Simulation summary

formula & symmetry & theory & remark & enthalpy of mixing ΔH_mix from the Immm end members TaW₂B₄ and TaW₂Ga₄ [meV/atom] \\
\hline
monoclinic Ta₂W₄Ga₇B & C2 & PET-OMAD-S (machine-learned potential) & doubtful: the cell and its end members may not have kept one structure & 195.0 \\